First-principles data

## rocksalt calcium monoselenide (Fm-3m), F_Se
r²SCAN+rVV10 with HSE06 band edges results
PL band width W(300 K) for hole capture by the 0 state: 0.49 eV